Calculated properties

formula, space group, case, theory, remark, computed band gap [eV], observed
Hf3ZrN4O2, Amm2, -, HSE06 hybrid DFT, -, 2.91, -
LaCrSe3, R-3, -, DFT-LDA, -, 0.00, -
Zn2Hg2SSe3, P3m1, +2.4% biaxial strain in the (0001) plane, PBEsol+U, -, 0.00, -
Sn₈Se₅STe₂, F222, -, HSE06 hybrid DFT, -, 0.00, -
lanthanum scandium iron oxide La₂ScFeO₆, P6̄m2, -, PBEsol+SOC, doubtful: the gap is so narrow that the bands may be crossed or inverted, 0.03, -
LaBiGeN₂O₂, P3m1, -, HSE06 hybrid DFT, -, 2.01, -
LiFeHfSnO₆, R3, same cell size and shape as LiFeHfTiO₆, HSE06 hybrid DFT, -, 3.64, -
copper germanide Cu₄Ge, P4/nbm, -, PBEsol+SOC, doubtful: it relaxed to a cell whose proportions differ from the given one's by over 8%, 0.00, -
HgB₂C₈N₈, P3̄m1, at a pressure of 1 GPa, B3PW91, -, 6.61, -
RuNi2Cu3, Pm, +1% biaxial strain in the (010) plane, HSE06 hybrid DFT, -, 0.00, -
β-brass (CuZn), Pm-3m, +1.5% biaxial strain in the (111) plane, r2SCAN meta-GGA, -, 0.00, "unstrained CuZn (Pm-3m): band gap 0 eV (metallic, no gap)"
Ga4AlP2As3, Imm2, +1.2% biaxial strain in the (010) plane, HSE06 hybrid DFT, -, 1.88, -